Formula & Symmetry & Case & Method & Remark & Computed lowest direct bandgap [eV] \\
\hline
orthorhombic rubidium tin trichloride & Amm2 & (010) facet, 7.6 Å slab & HISS & doubtful: the cells may differ in a second way, such as a distortion that only some of them made, so their differences needn't come from the stated change & 3.962 \\
K2CdSiTe4 & I-42m & - & DFT (LDA) & - & 1.059 \\